[ωB97X-D3(BJ)] gaseous TaCpCl4, name: tetrachloro(cyclopentadienyl)tantalum: shortest Ta-C distance (center to ligand) = 2.395 Å, longest Ta-C distance (center to ligand) = 2.419 Å, Ta-Cl distance (center to ligand) = 2.349 Å, smallest Cl-Ta-Cl angle = 84 degrees, largest Cl-Ta-Cl angle = 142 degrees, smallest Cl-Ta-Cp angle = 109 degrees